Simulation summary

BiIn2O5 (bismuth indium oxide) (C2/c, No. 15)
functional: r²SCAN
log moment slope with log volume: 5.51
hydrostatic bulk modulus: 138 GPa

BiCu3O6 (bismuth copper oxide) (Cmmm, No. 65)
functional: r²SCAN
log moment slope with log volume: 0.12
hydrostatic bulk modulus: 157 GPa

Mg-Ti compound Mg5Ti (Pmma, No. 51)
functional: r²SCAN
log moment slope with log volume: 1.39
hydrostatic bulk modulus: 46.4 GPa

NdCo4B4 (neodymium cobalt boride) (P4_2/n, No. 86)
functional: r²SCAN
remark: 4f moments left out
log moment slope with log volume: 11.8
hydrostatic bulk modulus: 200 GPa

Y12Ni6Ge (Im-3)
functional: r²SCAN
log moment slope with log volume: 6.71
hydrostatic bulk modulus: 60.1 GPa

Fe-Ir compound Fe8Ir (I4/mmm, No. 139)
functional: r²SCAN
log moment slope with log volume: 0.59
hydrostatic bulk modulus: 186 GPa

Co2Sc2O7 (cobalt scandium oxide) (I4_1/a, No. 88)
functional: r2SCAN+U
log moment slope with log volume: 1.43
hydrostatic bulk modulus: 229 GPa

Ta5Co (C2/m)
functional: r²SCAN
log moment slope with log volume: 1.67
hydrostatic bulk modulus: 202 GPa

GdRh3C (gadolinium rhodium carbide) (Pm-3m, No. 221)
functional: r²SCAN
log moment slope with log volume: 0.03
hydrostatic bulk modulus: 209 GPa

Fe-Co compound FeCo3 (Imma, No. 74)
functional: r²SCAN
log moment slope with log volume: 0.37
hydrostatic bulk modulus: 205 GPa

Co5Se8 (cobalt selenide) (F-43m, No. 216)
functional: r²SCAN
log moment slope with log volume: 1.99
hydrostatic bulk modulus: 69.4 GPa

C8H4Cl2CuN2S4 (C2/m, No. 12)
functional: r2SCAN+rVV10
log moment slope with log volume: 0.11
hydrostatic bulk modulus: 16.7 GPa